GaCo4Ti (F-43m) (using the LuCo4Ga cell parameters) was studied in PBEsol+DMFT, where its largest lasting moment of a d shell in the paramagnet equals 0.521 μB, its largest instantaneous moment of a d shell equals 1.628 μB and its mass enhancement of the quasiparticles equals 1.834.
Within GGA-PBEsol, TbRu2B2 (I4/mmm) is found to have an energy of formation of -0.46 eV/atom.